Simulation summary

Formula & Symmetry & Method & Remark & Result \\
\hline
orthorhombic Cu$_{3}$PtZn$_{4}$ & Pmma, No. 51 & r²SCAN & - & free-carrier plasma frequency 6.91 eV; rms electron group velocity at E$_{F}$ 9.14 ×10⁵ m/s; bulk resistivity × electron mean free path 9.89 ×10⁻¹⁶ Ω m²; ω$_{p}$,min 6.55 eV; maximum Drude plasma frequency 7.33 eV; resistivity–mean free path product along the best axis 9.19 ×10⁻¹⁶ Ω m² \\
ScAgAuZn & F-43m & r²SCAN & - & spectral position of the reflectivity minimum 440 nm; reflectivity at the bottom of the spectral dip 32 % \\
Zn2B2O5 & P-1 & r²SCAN & - & bulk modulus B 136 GPa \\
orthorhombic V$_{5}$Zn & Cmmm, No. 65 & r²SCAN & - & free-carrier plasma frequency 2.84 eV; rms electron group velocity at E$_{F}$ 2.31 ×10⁵ m/s; bulk resistivity × electron mean free path 15.3 ×10⁻¹⁶ Ω m²; ω$_{p}$,min 2.21 eV; maximum Drude plasma frequency 3.65 eV; resistivity–mean free path product along the best axis 9.76 ×10⁻¹⁶ Ω m² \\
tetragonal CrPt$_{2}$V & P4/mmm, No. 123 & r²SCAN & - & ħω_p (intraband, unscreened) 4.80 eV; smallest principal Drude plasma energy ħω_p 4.55 eV; energy of the lowest-lying plasmon 11.47 eV; fraction of incident sunlight absorbed by an opaque specimen 40 %; visible light transmittance of a 10 nm film 13 %; width of the hyperbolic frequency range 0.00 eV \\
Ba2Pd2Sn & Fdd2 & HSE & - & computed E$_{gap}$ with SO coupling 0.00 eV \\
monoclinic F$_{6}$Na$_{3}$Rh & P2$_{1}$/c, No. 14 & r²SCAN & - & Rh–F nearest-neighbor distance 1.98 angstrom; Na–F nearest-neighbor distance 2.20 angstrom \\
monoclinic Cl$_{6}$H$_{2}$Sb & C2/c, No. 15 & r2SCAN+rVV10 & - & magnetic moment 0.00 Bohr magnetons per atom \\
orthorhombic Bi & Pmmn, No. 59 & r2SCAN+rVV10 & - & bismuth 6s density of states at the Fermi energy per eV per bismuth atom 0.019; bismuth 6p density of states at the Fermi energy per eV per bismuth atom 0.16 \\
hexagonal Ag$_{2}$AlBa & P6$_{3}$/mmc, No. 194 & r²SCAN & - & spectral position of the reflectivity minimum 410 nm; reflectivity at the bottom of the spectral dip 21 % \\
orthorhombic Ga$_{2}$ZnZr$_{2}$ & Fdd2, No. 43 & r²SCAN & - & Zn–Ga nearest-neighbor distance 2.51 angstrom; Zr–Ga nearest-neighbor distance 2.84 angstrom \\
orthorhombic ClLaSe & Pnma, No. 62 & r2SCAN+rVV10 & - & lanthanum electric field gradient (V$_{zz}$) 1.66 ×10²¹ V/m²; La quadrupolar asymmetry parameter η$_{Q}$ 0.02; unsigned quadrupole coupling constant (QCC) of La 8.28 MHz; highest La NQR frequency 1.77 MHz; selenium electric field gradient (V$_{zz}$) -5.72 ×10²¹ V/m²; Se quadrupolar asymmetry parameter η$_{Q}$ 0.14 \\
orthorhombic Al$_{2}$Hf$_{3}$Nb$_{3}$ & Pmmm, No. 47 & r²SCAN & - & ρλ along the worst axis 19.5 ×10⁻¹⁶ Ω m² \\
half-Heusler PdSbSc & - & r²SCAN & - & bulk modulus B 109 GPa \\
Pd3Cd2In2 & R-3m & r²SCAN & - & computed bandgap energy 0.00 eV \\
L12 Al$_{3}$Hf & - & r²SCAN & - & spectral position of the reflectivity minimum 570 nm; reflectivity at the bottom of the spectral dip 45 % \\
Fr5HF4 & I4/m & r2SCAN+rVV10 & - & energy above hull (E$_{hull}$) 1 meV per atom; ρ 6.85 g/cc; ΔH$_{f}$ (incl. SOC) -2.311 eV per atom \\
babingtonite (Ca$_{2}$Fe$_{2}$HO$_{15}$Si$_{5}$) & - & r2SCAN+U & - & avg. Bader charge (Ca) 1.64 e; avg. Bader charge (Fe) 1.77 e; avg. Bader charge (H) 0.66 e; avg. Bader charge (Si) 3.33 e; avg. Bader charge (O) -1.61 e \\
tetragonal RhSb$_{5}$Ti$_{10}$ & I422, No. 97 & r²SCAN & metallic, and in good metals electrons carry most of the heat & bulk modulus divided by modulus of rigidity 2.10; longitudinal sound velocity v$_{L}$ 5.63 km/s; transverse elastic wave velocity v$_{t}$ 3.04 km/s; average elastic wave velocity v$_{m}$ 3.39 km/s; Θ$_{D}$ 385 K; κ$_{ph}$,min 0.95 W/mK \\
monoclinic Ga$_{7}$Pt$_{4}$Y$_{3}$ & C2/m, No. 12 & r²SCAN & - & free-carrier plasma frequency 3.69 eV; rms electron group velocity at E$_{F}$ 4.72 ×10⁵ m/s; bulk resistivity × electron mean free path 18.3 ×10⁻¹⁶ Ω m²; ω$_{p}$,min 2.61 eV; maximum Drude plasma frequency 4.92 eV; resistivity–mean free path product along the best axis 10.7 ×10⁻¹⁶ Ω m² \\
orthorhombic Br$_{3}$CsHRb & Cmcm, No. 63 & r2SCAN+rVV10 & - & formation energy per atom -1.40 eV per atom \\
monoclinic BrGdI & Pm, No. 6 & r2SCAN+rVV10 & - & m$_{e}$* 1.20 m0 \\
La4Ir2Au5 & P2/m & r²SCAN & - & formation energy per atom -0.81 eV per atom \\
Zn4Ga4Sn & C2/m & r²SCAN & - & formation energy per atom 0.10 eV per atom \\